DFT results

ordered In₀.₅Al₀.₅Sb in P3m1, trigonal | DFT-LDA | mean atomic volume 30.8 A^3/atom